DFT results

zinc-blende CdTe, Zn-on-Cd substitution, charge 0, atom: Te with 1 Zn at 2.68 Å and 3 Cd at 2.85 Å, 2.7 Å from the defect by r²SCAN ΔSCF (remark: such values missed their lab check, which had only other elements) → core-level Te 3d binding-energy shift (relative to the perfect crystal) 0.06 eV, initial-state part of the Te 3d shift (relative to the perfect crystal) 0.05 eV, final-state (screening) part of the Te 3d shift (relative to the perfect crystal) 0.01 eV